r2SCAN meta-GGA gives Ca₃Si₈P₁₄ (P2₁/c) an average electron effective mass of 1.00 m0.
r2SCAN+rVV10 gives BaPtBr₄ (I4̄m2) an average electron effective mass of 0.76 m0.
r2SCAN+rVV10 predicts that Ba2AgP (R-3m) has an average electron effective mass of 0.37 m0.
r2SCAN+rVV10 gives Cs₄KH₃F₂ (Immm) an average electron effective mass of 0.80 m0.
r2SCAN meta-GGA predicts that Na₆PdP₂ (R3̄m) has an average electron effective mass of 0.50 m0.
r2SCAN+rVV10 predicts that monoclinic K₂SnCl₆ has an average electron effective mass of 0.72 m0.
r2SCAN+rVV10 predicts that KHSO₅·H₂O (C2/c) has an average electron effective mass of 5.70 m0.
r2SCAN+rVV10 gives Cs₂GaTiS₄ (Fddd) an average electron effective mass of 9.90 m0.